First-principles data

Ca substituting for Zn at an intrinsic stacking fault (ISF) on (111) in ZnS (F-43m) (defect charge of 0) was studied in HSE06 on r2SCAN geometries (remark: not checked against measurements), where its E_seg at the site nearest the fault plane, negative for binding equals -0.082 eV.
Within DFT (r2SCAN), Si on N's site at the coherent twin boundary through the cations on (111) in ZrN (Fm-3m) (remark: not checked against measurements; the reference site may not be converged) is found to have an E_seg at the site nearest the fault plane, negative for binding of -0.424 eV and a change in fault energy per 1% of sites, estimated for a dilute random solid solution of -5.6 mJ/m².
substitutional Co on a top-layer N site of the TiN(100) surface (structural relaxation displaces cobalt from the site) was studied in rev-vdW-DF2 (remark: this method missed its lab check on pure metals; a lower state may have been missed; reference state: a lower magnetic state may have been missed), where its impurity segregation energy, E(this site) − E(same site type 4.3 Å deep) equals -1.61 eV.
Within rev-vdW-DF2, Ta in place of one Al atom in the top plane of the Al-terminated NiAl(100) surface (remark: this method missed its lab check on pure metals) is found to have an impurity segregation energy, E(this site) − E(same site type 5.7 Å deep) of 0.14 eV.
Co_Re at the (0001) I2 stacking fault in Re (P63/mmc) was studied in PBEsol on r2SCAN geometries (remark: not checked against measurements), where its E_seg at the site nearest the fault plane, negative for binding equals 0.134 eV and its E_seg at the most stable site near the fault, negative for binding equals 0.001 eV.
S in place of one Si atom 0.4 Å below the Sc-terminated ScSi(010) surface (axes c < a < b, S relaxes off the site) was studied in BEEF-vdW on rescaled rev-vdW-DF2 geometries (remark: the same calculation in rev-vdW-DF2 missed its lab check on pure metals; reference state: run without spin, though it may be magnetic), where its impurity segregation energy, E(this site) − E(same site type 5.4 Å deep) equals -1.37 eV.
Within r2SCAN+rVV10 on rescaled rev-vdW-DF2 geometries, Br-substituted hexagonal MoSi2(10-11) (one Mo site, 1.7 Å below the Si-terminated surface) (structural relaxation displaces bromine from the site) (remark: the same calculation in rev-vdW-DF2 missed its lab check on pure metals; a host atom moved far off its site; metastable, as a structure with a displaced host atom lies lower; reference state: a host atom moved far off its site) is found to have an impurity segregation energy, E(this site) − E(same site type 4.6 Å deep) of -4.71 eV.
Within DFT (r2SCAN), Pd substituting for Hf at the cation-centred (111) coherent twin boundary in HfN (Fm-3m) (remark: not checked against measurements; the reference site may not be converged; a lower structure may be missing) is found to have an E_seg at the site nearest the fault plane, negative for binding of 0.541 eV, an E_seg at the most stable site near the fault, negative for binding of 0.282 eV and a change in fault energy per 1% of sites, estimated for a dilute random solid solution of 23.3 mJ/m².
Ru on Ti's site at the I2 stacking fault on (0001) in Ti (P63/mmc) was studied in RPBE on r2SCAN geometries (remark: not checked against measurements; a lower structure may be missing), where its E_seg at the site nearest the fault plane, negative for binding equals 0.064 eV and its E_seg at the most stable site near the fault, negative for binding equals -0.143 eV.
Interstitial sodium at a (0001) single Shockley-type stacking fault, (4,2) in Zhdanov notation, in SiC (P63mc) (6H, Zhdanov sequence towards the Si face, q = +1) was studied in HSE06 on r2SCAN geometries (remark: not checked against measurements), where its ΔE_seg, lowest-energy site close to the fault middle, measured from the energetically favoured side of the polar fault, negative when bound equals 0.046 eV.
Within DFT (r2SCAN), Ru replacing Pt at the peak of the γ-surface path for a 1/6[11-2] displacement on (111) in Pt (Fm-3m) (remark: not checked against measurements; this method probably overstates the magnetism) is found to have an E_seg at the site nearest the fault plane, negative for binding of 0.013 eV, an E_seg at the most stable site near the fault, negative for binding of -0.026 eV and a change in fault energy per 1% of sites, estimated for a dilute random solid solution of -2.1 mJ/m².
Within RPBE on r2SCAN geometries, titanium replacing ruthenium at the fault corresponding to the peak of the [001](110) GSFE curve of RuAl (Pm-3m) (remark: not checked against measurements; the reference site may not be converged; the straight path's top, though a path that relaxes sideways is lower) is found to have an E_seg at the site nearest the fault plane, negative for binding of -0.165 eV and a fault segregation energy on the r2SCAN ground-state site near the fault, not the most stable site in this method, negative means binding of -0.103 eV.
Within HSE06 on r2SCAN geometries (VASP), Zn replacing B at the coherent twin interface with (111) twin plane in BAs (F-43m) (twinned by rotation, not reflection, net charge -1) (remark: not checked against measurements; uncertain by about 0.005 eV from the potential step across the fault) is found to have a dopant segregation energy at the site closest to the fault plane, taken from the side of the polar fault with the lower dopant energy, negative values meaning segregation is favored of -0.089 eV.
Within HSE06 on r2SCAN geometries (VASP), Hf substituting for Si at the I3-type (T2) stacking fault on the (0001) plane of Si (P63/mmc) (defect charge of 0) (remark: not checked against measurements; a lower structure may be missing) is found to have an E_seg at the site nearest the fault plane, negative for binding of 0.236 eV and an E_seg at the most stable site near the fault, negative for binding of -0.025 eV.
Nitrogen interstitial at the I2 intrinsic stacking fault on the (0001) plane in Hf (P63/mmc) was studied in RPBE on r2SCAN geometries (remark: not checked against measurements), where its segregation energy at the lowest-energy site in the fault (negative = bound) equals -0.006 eV.
Within BEEF-vdW on rescaled rev-vdW-DF2 geometries, Ni in place of one Mo atom 3.0 Å below the Mo(100) surface (remark: the same calculation in rev-vdW-DF2 missed its lab check on pure metals; reference state: run without spin, though it may be magnetic) is found to have an impurity segregation energy, E(this site) − E(same site type 4.6 Å deep) of 0.00 eV.
Within DFT (r2SCAN), Sb_In at the inversion domain boundary with the IDB* structure on the (10-10) plane in InN (P63mc) (defect charge of 0) (remark: not checked against measurements) is found to have an E_seg at the site nearest the fault plane, negative for binding of 0.071 eV and an E_seg at the most stable site near the fault, negative for binding of -0.137 eV.
Within r2SCAN+rVV10 on rescaled rev-vdW-DF2 geometries, substitutional H on one Si site 1.5 Å below the Si-terminated IrSi(011) surface (b < a < c setting, H off-centre in the vacancy, vacancy formation included) (remark: the same calculation in rev-vdW-DF2 missed its lab check on pure metals; reference state: a whole plane shifted sideways, so it may depend on the slab's size) is found to have an impurity segregation energy, E(this site) − E(same site type 4.5 Å deep) of -0.14 eV.